First-principles data

Compound, Space group, Case, Theory, Remark, Result
ferroelectric SBT, -, Ba substitutional on Bi, HSE06, the host's gap is unsure; not checked against measurements, triple donor level (3+/2+) above E_v 0.91 eV; triple donor level (3+/2+) below E_c 2.84 eV; transition level (2+/−) above E_v 1.07 eV; transition level (2+/−) below E_c 2.69 eV
bare monoclinic ZrO2(-111), -, "band of the Hf-Cl stretch of Cl bonded to Hf (one mode per cell) at the reacting site before the step HfCl3* → HfCl2* + Cl* (earlier: HfCl4 dissociates at its bond to Cl), 1.3 nm² cell", r2SCAN+rVV10, such values missed their lab check in r2SCAN+rVV10, harm. freq. 394 1/cm
hydroxylated (101) face of α-cristobalite SiO2 with 4.9 OH nm⁻² present as single silanols, -, "band of the bend of OH bonded to Si (mixed with the Si-O stretch of OH bonded to Si; motion of the slab's own bonds; one mode per cell) at the reacting site after the step O-HfCl3* + H → O-HfCl2* + HCl (earlier: HfCl4 binds at O-H and loses Cl as HCl), 1.6 nm² cell", r2SCAN+rVV10, not checked against measurements; the product may have lower forms, I_IR per cell (E ⊥ surface) 4.8 km/mol
zinc-blende boron nitride, -, "Mg substitutional on B paired with a B-site vacancy, charge -1, spin 1/2, about C1 symmetry, nucleus: N with 4 B at 1.55 to 1.58 Å, 2.42 Å from the atom with the most spin", DD-PBE0 on HSE06 geometries, the ground state is unsure, ¹⁴N Fermi contact hyperfine constant 6.62 MHz; dipolar hyperfine coupling T of ¹⁴N (A∥ = A_iso + 2T) 2.41 MHz; e²Qq/h (¹⁴N) 0.17 MHz; Voronoi atomic spin population ρ 0.037 electrons
lone Bi adatom on H/Si(111) with every first-layer Si atom bearing one H, -, -, transition-state theory on PBEsol, "the same calculation in r2SCAN+rVV10 missed its lab check on barriers; it has partly or wholly broken a bond of the surface; the prefactor is assumed, and may be tenfold off", per-path rate constant for hopping in the lowest-barrier direction at 25 °C 1.4e-05 s⁻¹; per-path rate constant for hopping in the lowest-barrier direction at 100 °C 0.062 s⁻¹; per-path rate constant for hopping in the lowest-barrier direction at 250 °C 960 s⁻¹; per-path rate constant for hopping in the lowest-barrier direction at 400 °C 210000 s⁻¹
bare monoclinic HfO2(-111), -, "F atom (in F3S; bonded to S, and to Hf of the surface; F-S 1.86 Å, F-surface Hf 2.26 Å) of reacted SF4 (split into F3S (on Hf and O) and F (on Hf)), coverage 0.76 per nm²", PBEsol ΔSCF on r2SCAN+rVV10 geometries, not checked against measurements; other products may be lower, "F 1s CLS relative to gas-phase SF4 (F bonded to S, averaged over 4 atoms) -3.23 eV"
wurtzite AlN, P63mc, "C on N's site next to Sc on Al's site, charge 0, spin 1/2, about C3v symmetry, nucleus: Al with 4 N at 1.90 to 1.91 Å, 2.84 Å from the atom with the most spin", HSE06, the isotropic part lacks core polarization, smallest-magnitude principal value of the ²⁷Al hyperfine tensor 0.63 MHz; principal ²⁷Al hyperfine coupling of second-largest magnitude 0.63 MHz; principal ²⁷Al hyperfine coupling of largest magnitude 1.74 MHz
"wet-etch step in which H3PO4 cleaves the Si-O bond of Si(CH2OH)(OH)2-OSiH3, a cluster representing a low-κ film or a silane monolayer, in aqueous solution", -, "3 further explicit waters, etchant at 1 mol/L, associative path", ωB97M-V/C-PCM//B3LYP-D4, this method missed its lab check; the change with temperature is unreliable, log10 of the pseudo-first-order Eyring rate constant per bond in s⁻¹ at 80 °C and 1 mol/L etchant 1.8; log10 of the pseudo-first-order Eyring rate constant per bond in s⁻¹ at 160 °C and 1 mol/L etchant 1.6
4H-silicon carbide, -, "S substitutional on C paired with a S substitutional on C, 4H polytype, charge +1, spin 1/2, on the hexagonal site of C and the quasi-cubic site of C, about Cs symmetry, nucleus: S with 4 Si at 2.17 to 2.55 Å, part of the defect, 3.36 Å from the atom with the most spin", HSE06, -, C_Q(³³S) 10.9 MHz; η_EFG 0.01; Voronoi atomic spin population ρ 0.002 electrons; l = 0 projected spin population in the atom's PAW sphere 0.001 electrons
single Ir adatom at a B step (with a triangular microfacet) of fcc Co(111), -, -, transition-state theory on r2SCAN+rVV10 with RPBE's prefactor, "this method missed its lab check on barriers; the adatom is metastable, as it's lower once it enters or rearranges the surface", "jump rate per path parallel to the step at its foot, 25 °C 290000 s⁻¹; jump rate per path parallel to the step at its foot, 100 °C 6.6e+06 s⁻¹; jump rate per path parallel to the step at its foot, 250 °C 2.3e+08 s⁻¹; jump rate per path parallel to the step at its foot, 400 °C 1.6e+09 s⁻¹"
F-43m ZnTe host with phosphorus incorporated at 3.12% of the tellurium lattice positions (5.6×10²⁰ cm⁻³), -, "periodic array of neutral dopants, at the undoped r2SCAN+rVV10 lattice", r²SCAN, not checked against measurements, "SOC-induced change in E_VBM − E_F (undoped host, rigid-band approximation, same hole concentration) 0.132 eV"
freestanding (-111)-oriented monoclinic Hf0.5Zr0.5O2 (P21/c) thin film with a thickness of 6 cation layers, -, "Hf and Zr in alternate planes, bare, doped with 2 In for Hf and 1 O vacancy per 44 Å² cell, dopants in the outermost cation layer", one-shot HSE06 on r2SCAN+rVV10 orbitals and geometries, not checked against measurements; the k-mesh can miss a band edge, ionization energy of the surface near the dopants 7.00 eV; far-side ionization potential (IP) 7.59 eV; electron affinity E_ea of the film face nearer the dopant atoms 2.99 eV; surface electron affinity on the side of the slab furthest from the dopant atoms 3.57 eV; calculated VBM–CBM gap (counting any surface states) 4.0 eV
"In-Ga-Zn oxide (amorphous, 4:2:3 metal atomic ratio)", -, "In atom (with a share of the trapped electrons; neighbours O at 2.13, 2.18, 2.36, 2.38 and 2.58 Å; nearest metal In at 2.84 Å; 1.78 Å from the defect) at an O vacancy holding one H (charge -1; as H on metal; the missing O was bonded to 2 In and 1 Ga; nearest metals In at 1.8 Å, In at 1.8 Å, Ga at 2.1 Å, In at 3.1 Å and Ga at 3.2 Å)", LAK on r2SCAN geometries, "such values missed their lab check, which had only other elements; a learned potential made the glass; it may ionize in a larger cell; metals trap two of the electrons, and in HSE06 such forms are almost never as stable as charge +1", ¹¹⁵In quadrupole coupling C_Q (eQV_zz/h) 234 MHz; quadrupolar asymmetry 0.59
reaction NiCp(NO)* → Ni(Cp)* + NO* on Ni/Si-terminated NiSi(111) precovered with 5.2 Cl per nm², -, 1.16 nm² cell, harmonic transition-state theory on r2SCAN+rVV10//rev-vdW-DF2, "the same calculation in rev-vdW-DF2 missed its lab check on clean surfaces' barriers; the layer rearranges into a higher form than its reference, and a lower one may exist; the search may have missed a lower arrangement of the layer; may be too fast, as any rise to the separated fragments isn't counted", "decadic logarithm of the forward rate coefficient in s⁻¹ at 200 °C 7.1; decadic logarithm of the forward rate coefficient in s⁻¹ at 300 °C 8.0; decadic logarithm of the forward rate coefficient in s⁻¹ at 400 °C 8.7; log10(reaction probability per collision from the gas) at 300 °C, site blocking by the layer ignored 0.0"
amorphous indium-zinc oxide (1:2 In:Zn), -, "In atom (with a share of the trapped electrons; neighbours O at 2.08, 2.08, 2.32 and 2.36 Å; nearest metal In at 2.91 Å; 3.43 Å from the defect) at interstitial H (charge -1; as a hydroxyl; nearest metals Zn at 2.5 Å, Zn at 2.6 Å, Zn at 2.7 Å, Zn at 2.8 Å and Zn at 2.9 Å)", LAK on r2SCAN geometries, "such values missed their lab check, which had only other elements; a learned potential made the glass; it may ionize in a larger cell; metals trap two of the electrons, and in HSE06 such forms are almost never as stable as charge +1; includes a lasting rearrangement of the glass", ¹¹⁵In quadrupole coupling C_Q (eQV_zz/h) -335 MHz; quadrupolar asymmetry 0.75
Ruddlesden-Popper Sr5Ti4O13 with Ti-site Zr substitution (x = 2/2 per formula unit), -, "lowest arrangement found, stress-free, space group Cc", GGA-PBEsol, not checked against measurements, "lowest Γ-point optical phonon frequency (44-atom cell, no LO-TO splitting) 55 1/cm; frequency of the hardest optical Γ mode in the 44-atom cell with no LO-TO correction 820 1/cm"
the reactant complex of the gas-phase protolysis Ti(N(CH3)2)2Cl2 + CH3OH → Ti(N(CH3)2)(CH3O)Cl2 + HN(CH3)2, -, singlet, ωB97X-D3(BJ), -, H–N separation for the bond created by the reaction 3.63 Å; hydrogen-nitrogen bond order from Mayer analysis for the bond that the reaction forms 0.00
amorphous Ga-Zn oxide (Ga:Zn = 5:1), -, "O atom (bonded to 3 Ga; 3.94 Å from the defect) at an O vacancy with one H 2.9 Å away (charge -1; as H on metal; the missing O was bonded to 3 Ga; the metals nearest to the vacant site are Ga at 1.5 Å, Ga at 1.6 Å, Ga at 2.1 Å, Ga at 3.1 Å and Ga at 3.5 Å)", LAK on r2SCAN geometries, such values missed their lab check; a learned potential made the glass; metals trap two of the electrons, ¹⁷O C_Q 5.38 MHz
Ru, P63/mmc, "C-P pair (interstitial C and P on Ru's site), 96-site supercell, 4.55 Å apart, sharing 1 host neighbour, C beside 6 Ru", r²SCAN, -, change in relaxation volume upon pair formation -0.2 Å^3; largest displacement among the host lattice atoms 0.20 Å; net Bader charge of carbon -0.83 e; closest C-Ru contact 1.97 Å; net Bader charge of phosphorus -0.34 e; closest P-Ru contact 2.53 Å
zinc-blende gallium(III) arsenide, F-43m, "C interstitial defect, net spin 1 μB at charge +1 and 2 μB at charge 0, in a metastable form at charge +1", HISS, the spin is unsure; such values missed their lab check, "vertical optical emission energy, conduction band to defect, charge +1 before capture 1.27 eV; E_abs for electron photoemission to the conduction band from q = 0 (vertical) 1.62 eV; vertical optical emission energy, defect to valence band, charge 0 before capture 0.10 eV; vertical optical ionization energy, hole to the valence band, initial charge state +1 0.45 eV"
HfSiO4, I41/amd, "Si on Hf's site next to a vacancy of Hf, charge 0, spin 1, about C1 symmetry", DD-PBE0 on HSE06 geometries, -, sum of Hf atomic spin populations -0.02 electrons; sum of O atomic spin populations 2.03 electrons; sum of Si atomic spin populations -0.01 electrons
surface-fluorinated bixbyite Y2O3(111) (F coverage: 3.1 atoms/nm²), -, "reaction Y* + CO(g) → Y(CO)* at a top Y atom (originally bonded to 3 O and 3 F), 1.94 nm² cell", r2SCAN+rVV10, not checked against measurements; a state may be metastable, reaction energy of ligand uptake -0.21 eV
Mn impurity at the coincidence-matched Ir(111)/Ta(110) (bcc) heterointerface, -, "one solute atom per 0.77 nm², matched at 6:5 surface cells, rotated by 19.5°, Ta strained by 0.8% and -1.3%", r²SCAN, "this method missed its lab check; an idealized interface, with no sites tried inside the Ta; the conductor would break within itself first", "change in Griffith work of interfacial separation per solute atom (Rice-Wang, negative if embrittling), solute on the tantalum fracture surface 1.05 eV; change in work of separation per unit area (solute on the Ta fracture surface) 0.22 J/m^2"
rhombohedral LAO, R-3c, "H interstitial defect paired with a H interstitial defect, charge 0, Ci symmetry, local vibrational mode: the 2nd highest of 5, a hindered rotation of H2, far from harmonic", RPBE at r2SCAN's lattice, -, harm. freq. 1758 1/cm